Task: estimate the HSE06 result for a Va(Te)^{0} center in tetragonal Be2CdHgTe4 (#82) (40-atom supercell, referenced to the pure elements) (remark: doubtful: it includes the strain energy of another functional's geometry).
Answer: energy of formation 2.38 eV

Task: estimate the r2SCAN result for a Sn(Ge)^{0} center in rhombohedral Si4GeSn3 (#146) (32-atom supercell, referenced to the pure elements).
Answer: energy of formation -0.11 eV

Task: estimate the r2SCAN+rVV10+SOC result for a neutral S vacancy (site 1 of 3) in Ba2Sn3S8 (C2/m) (26-atom cell, from the pure elements) (remark: doubtful: it includes the strain energy of another functional's geometry).
Answer: energy of formation 2.16 eV

Q: What does r2SCAN give for a Va(Sn)^{0} center in tetragonal SrMnSn (#129) (24-atom supercell, referenced to the pure elements)?
A: The energy of formation is 3.12 eV.

Task: estimate the rev-vdW-DF2 result for a Rh(Al)^{0} center (next to 8 Rh) in tetragonal Rh3PtAl4 (#123) (32-atom supercell, referenced to the pure elements) (remark: doubtful: it includes the strain energy of another functional's geometry).
Answer: energy of formation 2.85 eV

Task: estimate the OFR2 result for a N(i)^{0} center in tetragonal Sc2ZrGaN (#123) (40-atom supercell, referenced to the pure elements) (remark: doubtful: it includes the strain energy of another functional's geometry).
Answer: energy of formation -2.00 eV

Task: estimate the SevenNet-l3i5 (machine-learned potential) result for a Va(As)^{0} center in rhombohedral Ga2NAs (#160) (28-atom supercell, referenced to the pure elements).
Answer: energy of formation 0.55 eV

Task: estimate the HSE06 result for a H(i)^{0} center in cubic CuGa4AlO8 (#216) (28-atom supercell, referenced to the pure elements) (remark: doubtful: it includes the strain energy of another functional's geometry).
Answer: energy of formation 2.19 eV

Task: estimate the SevenNet-0+D3(BJ) (machine-learned potential) result for a Va(Al)^{0} center (next to 3 P and 1 Sb) in monoclinic In3Al3P5Sb (#8) (36-atom supercell, referenced to the pure elements).
Answer: energy of formation 2.17 eV

Task: estimate the r2SCAN+rVV10 result for a Cu(Ni)^{0} center in hexagonal NiCu (#194) (36-atom supercell, Cu-rich conditions) (remark: doubtful: it includes the strain energy of another functional's geometry).
Answer: energy of formation -0.18 eV

Task: estimate the r2SCAN+D3(BJ) result for a Va(P)^{0} center (site 4 of 8) in monoclinic Ga7AlP8 (#8) (32-atom supercell, referenced to the pure elements).
Answer: energy of formation 2.80 eV

Q: What does optB88-vdW give for a Ge(Te)^{0} center (next to 1 Ag, 2 Ge and 3 La) in monoclinic LaAgGeTe3 (#11) (24-atom supercell, referenced to the pure elements) (remark: doubtful: it includes the strain energy of another functional's geometry)?
A: The energy of formation is 2.30 eV.

Q: What does HSE06 give for a Va(C)^{0} center (next to 5 Nb and 1 Ta) in triclinic TiNb4TaC6 (#1) (36-atom supercell, referenced to the pure elements) (remark: doubtful: it includes the strain energy of another functional's geometry)?
A: The energy of formation is 0.06 eV.

Task: estimate the r2SCAN result for a Va(In)^{0} center (site 1 of 3) in triclinic In5GaSb6 (#1) (36-atom supercell, referenced to the pure elements) (remark: doubtful).
Answer: energy of formation 2.60 eV

Task: estimate the PET-MAD-S 1.6 (machine-learned potential) result for a neutral Zr vacancy (site 2 of 3) in Zr3Ta2WC6 (P1) (36-atom cell, from the pure elements).
Answer: energy of formation 5.96 eV

Q: What does rev-vdW-DF2 give for a neutral Au-on-Y antisite in Mg3Y3Au2Ga (P-62m) (27-atom cell, from the pure elements) (remark: doubtful: it includes the strain energy of another functional's geometry)?
A: The energy of formation is 1.26 eV.